First-principles data

Ra3TeO6 (P-1) | derived from HSE06, and from the study of self-trapping (r2SCAN, with the carrier's self-interaction removed), with any spin-orbit correction | calculated self-trapped electron level above the VBM (any SOC correction included in the gap) 2.32 eV
MoTaKO6 (Cc) | derived from HSE06, and from the study of self-trapping (r2SCAN, with the carrier's self-interaction removed), with any spin-orbit correction | calculated self-trapped electron level above the VBM (any SOC correction included in the gap) 1.07 eV
K3Bi2P3O12 (C2/c) | derived from HSE06, and from the study of self-trapping (r2SCAN, with the carrier's self-interaction removed), with any spin-orbit correction | calculated self-trapped electron level above the VBM (any SOC correction included in the gap) 1.62 eV
La2TeO6 (P21) | derived from HSE06, and from the study of self-trapping (r2SCAN, with the carrier's self-interaction removed), with any spin-orbit correction | calculated self-trapped electron level above the VBM (any SOC correction included in the gap) 2.40 eV